First-principles data

SOGGA11 gives orthorhombic W2RuPt [Cmmm, #65] an E_form of -0.15 eV per atom.